Calculated properties

trigonal BaSi2 (P-3m1) (r2SCAN structure) was studied in r2SCAN with spin–orbit coupling, where its mean Fermi velocity vF equals 6.73 ×10⁵ m/s. AlHf2 (I4/mcm, tetragonal) (r2SCAN-optimized geometry) was studied in DFT (r2SCAN), where its mean Fermi velocity vF equals 3.80 ×10⁵ m/s.